ωB97X-D3(BJ) gives the transition state of the gas-phase ligand exchange MoH2(EtCp)2 + AlH3 → MoH3(EtCp) + AlH2(EtCp) (reaction in the triplet state) a breaking Mo–C bond length of 2.25 angstrom, a Mayer bond order (MBO) of the Mo–C bond being broken of 1.06, a breaking Al–H bond length of 1.75 angstrom, a Mayer bond order (MBO) of the Al–H bond being broken of 0.42, a d(Mo–H) of the forming bond of 1.78 angstrom and a Mayer bond order of the incipient Mo···H bond of 0.53.